r2SCAN meta-GGA gives Al2N in P3m1, No. 156 a volume of 13.0 Å³ per atom.

r2SCAN meta-GGA gives Mg3MnScN4 in Cm, No. 8 a volume of 12.4 Å³ per atom.

r²SCAN+D4 gives CdGaBiSe in R3m, No. 160 a volume of 30.0 Å³ per atom.

r²SCAN+rVV10 gives Ga3P4 in Cm a volume of 20.1 Å³ per atom.

r2SCAN meta-GGA gives NiNb2N4 in P-1, No. 2 a volume of 12.0 Å³ per atom.

r²SCAN+rVV10 predicts that Ni2H(OH) in P-3m1 has a volume of 7.6 Å³ per atom.

HSE06 hybrid DFT gives Zr2GeN4 in Pnma, No. 62 a volume of 12.6 Å³ per atom.

r2SCAN meta-GGA gives CuZr2O5 in P2_12_12_1, No. 19 a volume of 12.6 Å³ per atom.